DFT results

At the r2SCAN level, the (100) surface of Sr24MnNbW6N32 [P1] (no spin) (remark: may be polar) shows a surface formation energy of 0.74 J/m2.
At the r2SCAN+rVV10 level, K2BiS2 [P-1] shows an E_f of -0.99 eV/atom.
At the HSE06 level, OsW7O24 [P1, triclinic] shows an E_f of -1.94 eV/atom.
At the a search for hops corrected in HSE06 (with a learned potential, which alone relaxed some or all structures) level, Ca2Ru2O7 [Fd-3m] (ion: Cu, by: interstitial, directions: 1) shows a HSE06 diffusion barrier for interstitial copper along the most favourable path of 1.79 eV.
At the HSE06 level, Sr2SeF2 [P-3m1] shows a calculated VBM–CBM gap of 3.85 eV.
At the r2SCAN level, the (001) surface of MgZnAlO2(BO3) [P2/m] shows a surface formation energy of 2.27 J/m2.
According to r2SCAN, Co7Si18 [R-3m, rhombohedral] has a cell volume per atom of 13.5 Å³ per atom.
At the r2SCAN+rVV10 level, Rb2PtSn3 [P-62m, hexagonal] shows a cell volume per atom of 36.1 Å³ per atom.
At the r2SCAN level, BaSrSc6Ti2Os6Sb2 [P4mm, tetragonal] shows a bulk modulus B of 72 GPa.
According to r2SCAN+rVV10, NiAs-type BeTe [P63/mmc] has a net spin moment of 0.00 Bohr magnetons per atom.
At the r2SCAN+rVV10 level, Cs2WO4 [Fmm2] shows a ρ of 5.40 g cm⁻³, a formation energy ΔEcp relative to the most competing phases of 60 meV atom⁻¹ and a crystal binding energy relative to isolated atoms of 5.39 eV/atom.
At the HSE06 level, RbTl3V2O7 [P3m1, trigonal] shows a calculated Eg^dir of 4.13 eV and a bandgap calculated with spin–orbit coupling (SOC) of 3.84 eV.
According to r2SCANh, La12AuTa3O28 [P2/m, monoclinic] has a net spin moment of 0.00 Bohr magnetons per atom.
At the r2SCAN level, La31SnO32Se8S16 [Cm] shows a ρ of 5.60 g cm⁻³, a formation energy ΔEcp relative to the most competing phases of 17 meV atom⁻¹ and a crystal binding energy relative to isolated atoms of 6.30 eV/atom.
At the r2SCAN (on a learned potential's structures, which DFT didn't relax again where its forces were small, with any size correction from that potential's own relaxations) level, BeB2O4 [Cc, monoclinic] (ion: Cu, by: interstitial, directions: 1) shows a lowest energy barrier for long-range migration of interstitial Cu of 3.82 eV.
According to r2SCAN, Ta3Ni2Si [Fd-3m, cubic] has a net spin moment of 0.00 Bohr magnetons per atom.
At the r2SCAN level, Sr14Cu13As14 [P-6, hexagonal] (without spin polarization) shows a cell volume per atom of 22.8 Å³ per atom.
According to r2SCAN, a neutral V_{Pb} center in RbPb2BiSe4 [R-3m, rhombohedral] (lead-rich environment) has a formation enthalpy of 3.03 eV.
At the r2SCAN+rVV10 level, the (010) surface of MnIn23As8Se23Br [Cm] shows a surface formation energy of 0.60 J/m2.
At the PBEsol level, ScZr3C3Br2 [P2/m, monoclinic] shows a ρ of 5.69 g cm⁻³, a formation energy ΔEcp relative to the most competing phases of -4 meV atom⁻¹ and a total DOS at the Fermi energy of 0.11 per eV per atom.
According to r2SCAN, Ga2Ti4N3 [P-3m1, trigonal] has a net spin moment of 0.00 Bohr magnetons per atom.
According to r2SCAN, Th2Ta2O9 [C2221] has a calculated VBM–CBM gap of 3.92 eV.
At the RPBE level, the NiPt (112) surface [I4_1/amd, tetragonal] shows a DFT (RPBE) adsorption energy for H* of -0.32 eV, a DFT (RPBE) adsorption energy for O* of 0.89 eV and a RPBE adsorption energy of H relative to that of O of -1.22 eV.
According to r2SCAN, Ca2SiS4 [P2_1, monoclinic] has a net spin moment of 0.00 Bohr magnetons per atom.
At the r2SCAN+rVV10 level, IrNb3Mo2Te8 [P1, triclinic] shows an E_f of -0.41 eV/atom.
According to r2SCAN, NaSn2F5 [P42/nbc] has a shear elastic modulus of 13 GPa and an elastic modulus of 33 GPa.
At the HSE06 level, YBi(BO3)2 [R-3, rhombohedral] shows a calculated VBM–CBM gap of 5.16 eV.
At the r2SCAN level, CsLaV2O7 [P6_3/mmc, hexagonal] shows a bulk modulus B of 67 GPa.
At the r2SCAN level, the V3WO10 (101) surface [Pm, monoclinic] shows a surface formation energy of 0.33 J/m2.
At the r2SCAN level, NbZn2Al [P4/mmm, tetragonal] shows a net spin moment of 0.00 Bohr magnetons per atom.
At the r2SCAN+rVV10 level, the (001) surface of Bi2S [P2/m] shows an ionisation energy of 4.89 eV.
According to r2SCAN+rVV10, rocksalt BaO [Fm-3m, cubic] has an elongation ratio of the Wulff shape of 1, a flatness of the equilibrium crystal shape of 1, an area fraction of the dominant facet family in the Wulff shape of 100 %, an average surface energy of the equilibrium crystal shape of 0.53 J/m2, a formation energy ΔEf for a 5 nm crystallite of -2.728 eV/atom and a Wadell sphericity of the Wulff polyhedron of 0.81.